First-principles data

A surface Hf atom (bonded to 5 O and N, and to O of the adsorbate; 1.2 Å below the adsorbate-free surface's top heavy atom; one of 2 alike) beside reacted HCOOH (split into CHO2 (on Hf) and H (on N)) on aminated m-HfO2(001) with 3.8 bridging NH2/nm² and 3.8 bridging OH/nm² (areal coverage of 0.95 per square nanometer) was studied in HSE06 ΔSCF on r²SCAN+rVV10 geometries (remark: its lab check passed, but had no case like this; the surface is metastable, as it has a lower form; its calibration, in a metal, may not carry over; other products may be lower; less sure for a transition metal in a compound), where its Hf 4f7/2 binding energy (referenced to the vacuum level of the adsorbate-free surface, calibrated to one measured line) equals 20.76 eV.